Simulation summary

[HISS+SOC] monoclinic hafnium tungsten titanium silicide (HfWTi2Si4) (space group Pm), using the HfZrTi2Si4 cell parameters: density of states within about 0.2 eV of the Fermi level = 0.372 states/eV per atom
[WC] tetragonal intermetallic Lu2PdAg (space group P4/mmm), +0.5% [110] uniaxial strain (remark: doubtful): density of states within about 0.2 eV of the Fermi level = 0.570 states/eV per atom, mean Fermi velocity = 6.546 10⁵ m/s
[SCAN] orthorhombic intermetallic Zr2AgAl (space group Pmmm): density of states within about 0.2 eV of the Fermi level = 0.729 states/eV per atom, mean Fermi velocity = 4.567 10⁵ m/s
[LDA] NbWSSe3 (space group P3m1), +1.6% biaxial strain in the (0001) plane: density of states within about 0.2 eV of the Fermi level = 0.529 states/eV per atom
[r²SCAN] trigonal ZrTiSeTe3 (space group P3m1), using the TiMoSeTe3 cell parameters: density of states within about 0.2 eV of the Fermi level = 0.382 states/eV per atom
[PBEsol] cubic intermetallic ScCo2Al (space group Fm-3m), using the ScCo2Sn cell parameters: density of states within about 0.2 eV of the Fermi level = 0.303 states/eV per atom, mean Fermi velocity = 2.870 10⁵ m/s, largest spin moment on one atom = 0.000 μB
[PBEsol] hexagonal intermetallic ScZrZn6 (space group P-6m2): density of states within about 0.2 eV of the Fermi level = 0.389 states/eV per atom, shear modulus (Hill average) = 28.64 GPa, Young's modulus (Hill average) = 78.60 GPa, elastic constant C11 = 129.1 GPa, elastic constant C12 = 107.8 GPa, elastic constant C13 = 62.18 GPa
[r²SCAN] rhombohedral intermetallic CaRuCu2 (space group R3m): density of states within about 0.2 eV of the Fermi level = 0.652 states/eV per atom, mean Fermi velocity = 2.637 10⁵ m/s
[HSE06+D3(BJ)] trigonal titanium tin tantalum selenide (TiSnTaSe6) (space group P3m1), under biaxial strain of -1% in the (10-10) plane: density of states within about 0.2 eV of the Fermi level = 0.241 states/eV per atom, energy relative to the unstrained cell = 1.494 meV/atom, mean in-plane stress, positive in tension = -1.117 GPa
[mBEEF] trigonal titanium niobium aluminum carbide (TiNbAlC) (space group P-3m1): density of states within about 0.2 eV of the Fermi level = 0.297 states/eV per atom
[HSEsol+SOC] hexagonal intermetallic Ru7Pt (space group P-6m2): density of states within about 0.2 eV of the Fermi level = 0.690 states/eV per atom
[PBEsol+SOC] trigonal strontium iridium rhodium oxide (SrIrRhO6) (space group P312) (remark: doubtful): density of states within about 0.2 eV of the Fermi level = 0.705 states/eV per atom, largest spin moment on one atom = 0.023 μB
[PBEsol] tetragonal intermetallic CaRuAl2 (space group P4/mmm): density of states within about 0.2 eV of the Fermi level = 0.360 states/eV per atom, mean Fermi velocity = 4.541 10⁵ m/s, shear modulus (Hill average) = 65.36 GPa, Young's modulus (Hill average) = 158.4 GPa, elastic constant C11 = 189.4 GPa, elastic constant C12 = 61.16 GPa
[HSEsol] CaRhNiSi2 (space group I-4m2): density of states within about 0.2 eV of the Fermi level = 0.407 states/eV per atom
[SG4] rhombohedral lutetium carbide (Lu5C) (space group R-3m): density of states within about 0.2 eV of the Fermi level = 1.058 states/eV per atom
[mTASK] orthorhombic intermetallic WRuAl2 (space group Ama2) (remark: doubtful): density of states within about 0.2 eV of the Fermi level = 0.456 states/eV per atom
[vdW-DF] monoclinic Y4PNS2 (space group P2/m): density of states within about 0.2 eV of the Fermi level = 0.316 states/eV per atom
[PBEsol] Au2AgPdIn2 (space group C2) (remark: doubtful: the cells may differ in a second way, such as a distortion that only some of them made, so their differences needn't come from the stated change): density of states within about 0.2 eV of the Fermi level = 0.305 states/eV per atom, shear modulus (Hill average) = 25.30 GPa, Young's modulus (Hill average) = 71.08 GPa
[OFR2] orthorhombic intermetallic VAl (space group Cmmm): density of states within about 0.2 eV of the Fermi level = 0.592 states/eV per atom, mean Fermi velocity = 3.697 10⁵ m/s, Drude plasma energy (mean over directions) = 4.575 eV, resistivity times mean free path, ρλ (mean over directions) = 11.77 10⁻¹⁶ Ω m²
[HISS] orthorhombic tantalum rhodium boride (TaRh2B4) (space group Immm), under uniaxial strain of +1.5% in the [001] direction, other dimensions fixed: density of states within about 0.2 eV of the Fermi level = 0.167 states/eV per atom, energy relative to the unstrained cell = 4.061 meV/atom, uniaxial stress, positive in tension = 9.187 GPa
[HSE06] TaNi2Ga (space group Fm-3m): density of states within about 0.2 eV of the Fermi level = 0.333 states/eV per atom, mean Fermi velocity = 5.364 10⁵ m/s
[AM05] tetragonal zirconium cobalt nickel silicide (ZrCoNiSi2) (space group I-4m2): density of states within about 0.2 eV of the Fermi level = 0.776 states/eV per atom, spin polarisation near the Fermi level = 4.62 %, largest spin moment on one atom = 0.124 μB
[N12] orthorhombic yttrium boride (YB2) (space group Cmcm): density of states within about 0.2 eV of the Fermi level = 0.444 states/eV per atom
[optB88-vdW] TaRh2 (space group Cmmm): density of states within about 0.2 eV of the Fermi level = 0.517 states/eV per atom
[PBEsol] rhombohedral perovskite CuLaO3, under biaxial strain of -1% in the (10-10) plane: density of states within about 0.2 eV of the Fermi level = 0.268 states/eV per atom, energy relative to the unstrained cell = 1.601 meV/atom, mean in-plane stress, positive in tension = -2.459 GPa
[LDA] trigonal manganese gallium germanide (Mn2Ga2Ge) (space group P-3m1): density of states within about 0.2 eV of the Fermi level = 0.707 states/eV per atom, spin polarisation near the Fermi level = 24.04 %, largest spin moment on one atom = 1.930 μB
[rSCAN] rhombohedral B3AlAsSb3 (space group R3m), using the B3AlPSb3 cell parameters: density of states within about 0.2 eV of the Fermi level = 0.148 states/eV per atom
[r²SCAN] orthorhombic intermetallic W2TaMo3 (space group Cmm2): density of states within about 0.2 eV of the Fermi level = 0.439 states/eV per atom, Drude plasma energy (mean over directions) = 6.869 eV, resistivity times mean free path, ρλ (mean over directions) = 8.794 10⁻¹⁶ Ω m²
[PBEsol] tetragonal intermetallic SrHfPd2 (space group P4/mmm): density of states within about 0.2 eV of the Fermi level = 0.594 states/eV per atom, mean Fermi velocity = 4.647 10⁵ m/s, shear modulus (Hill average) = 33.82 GPa, Young's modulus (Hill average) = 89.43 GPa, elastic constant C11 = 135.2 GPa, elastic constant C12 = 71.18 GPa
[r²SCAN] tetragonal intermetallic CaLaRu2Sn2 (space group P4mm), under biaxial strain of +4.5% in the (001) plane: density of states within about 0.2 eV of the Fermi level = 0.549 states/eV per atom, energy relative to the unstrained cell = 53.16 meV/atom, mean in-plane stress, positive in tension = 7.298 GPa
[PBEsol] orthorhombic intermetallic Ba2Au2Sn (space group Immm), under biaxial strain of -1.5% in the (100) plane: density of states within about 0.2 eV of the Fermi level = 0.345 states/eV per atom, energy relative to the unstrained cell = 2.528 meV/atom, mean in-plane stress, positive in tension = -0.957 GPa
[LDA] ScRhNi2 (space group P4/mmm): density of states within about 0.2 eV of the Fermi level = 1.260 states/eV per atom, mean Fermi velocity = 2.449 10⁵ m/s, largest spin moment on one atom = 0.000 μB